formula	space group	case	method	remark	result
polar orthorhombic (Pca21) Hf0.5Zr0.5O2 with Sc on 12.5% of the cation sites and compensating vacancies on 3.12% of the O sites	-	clamped to the polar phase's (111) plane at +2% biaxial strain, in its own lowest orientation, one quasi-random Hf14Zr14Sc4O62 cell	HSE06 on r²SCAN+rVV10 geometries	not checked against measurements; the polar phase is strongly distorted; the best-oriented polar phase is strongly distorted	relative energy (polar Pca2_1 film = 0) 0.0 meV per formula unit
hydrogen-covered Si(001) with a (2×1) reconstruction	-	neutral In atom on Si's site, computational cell spanning 2.36 nm^2	r²SCAN+rVV10	its k-points omit Γ, so the gap may be too wide	E_HOMO − E_vac of the slab with In in the top atomic layer -5.13 eV; LUS of the slab with In in the top atomic layer vs. E_vac -4.92 eV; vacuum-aligned HOMO energy of the slab with In in the second atomic layer -5.10 eV; LUMO of the slab with In in the second atomic layer vs. vacuum -4.89 eV
3C-carborundum	-	Cu_Si defect, defect charge -1, spin moment 2 μB, phonon-electron scattering not included	r²SCAN + T-matrix and Boltzmann transport	this method missed its lab check on dopants that give free carriers; the defect's scattering is probably a little low; leaves out scattering by the defect's spin or reorientation; may not be converged in the phonon mesh; rough, as it's largely extrapolated to long waves; rough, as its electronic state depends on the k-points; sensitive to a small gap between the defect's levels	phonon thermal conductivity at 300 K and a defect density of 1 × 10²¹ cm⁻³ 38.5 W/mK
pristine Rh(111) slab	-	band of the Mo-F stretch of F bonded to Mo (one mode per cell) at the reacting site after the step MoF6 → MoF5* + F*, slab model with a cell area of 1.0 nm²	rev-vdW-DF2	not checked against measurements; the product may have lower forms	infrared band strength per cell for out-of-plane polarisation 70 km/mol
ordered Hf0.5Zr0.5O2	P-1, No. 2	Co_Zr defect, atomically ordered alloy, each species in equilibrium with its pure elemental phase	r²SCAN with HSE06 band edges	not checked against measurements	defect formation enthalpy with the Fermi energy at midgap 8.46 eV; most stable charge state with the Fermi level at midgap -2 e
gas-phase ligand-exchange reaction RhF6 + TiCl4 → RhClF5 + TiCl3F	-	-	transition-state theory with Eckart tunneling on ωB97M-V//ωB97X-D3(BJ)	not checked against measurements; in ωB97M-V at 300 °C it's limited by collisions, so only an upper bound; overstated, as the saddle lies below the reactants; the pair may be trapped as a complex	log10 k_HPL at 100 °C (k in cm³/molecule/s) -9.7; log10 k_HPL at 200 °C (k in cm³/molecule/s) -9.6; log10 k_HPL at 300 °C (k in cm³/molecule/s) -9.6; log10 k_HPL at 400 °C (k in cm³/molecule/s) -9.5
a 6-layer stack of WSe2 in AbA CaC BcB CaC AbA BcB stacking	-	sites lettered from the bottom, anions in capitals	rev-vdW-DF2	not checked against measurements; sensitive to the choice of valence shells	interlayer distance between the facing atomic planes of layers 1 and 2 from the bottom 3.183 Å; interlayer distance between the facing atomic planes of layers 2 and 3 from the bottom 3.184 Å; interlayer distance between the facing atomic planes of layers 3 and 4 from the bottom 3.185 Å; interlayer distance between the facing atomic planes of layers 4 and 5 from the bottom 3.183 Å; interlayer distance between the facing atomic planes of layers 5 and 6 from the bottom 3.184 Å
InGaZnO4	P2/m	Li on Zn's site next to interstitial F, with its cations ordered, net spin 1 μB at charge -1 and 0 μB at charge -2	HISS	the pair isn't bound at some charges; from an extrapolated curve; such barriers missed their lab check, and real ones can be far lower	classical h⁺ capture barrier (CCD curve crossing, q_initial = -2) 0.13 eV